Calculated properties

Compound, Space group, Method, Remark, Result
MnPtBr6, R-3, HSE, not the ground state, maximum atom-resolved spin moment 4.657 Bohr magnetons
Heusler MnRu2Sb, -, r²SCAN, -, magnetization M 1.02 Bohr magnetons per atom